Computed values

Formula	Symmetry	Functional	Result
CoNi$_{3}$Si$_{2}$	P$\bar{3}$m1	r2SCAN meta-GGA	calculated electronic band gap 0.00 eV
Cs$_{2}$MnTe$_{2}$	Ibam	r2SCAN+rVV10	incompressibility 18 GPa
Sc2Pt2Al	C2/m	r2SCAN meta-GGA	net magnetization 0.00 μ_B/atom
BaPrNiO4	Amm2	r2SCAN meta-GGA	atomic volume 13.6 A^3/atom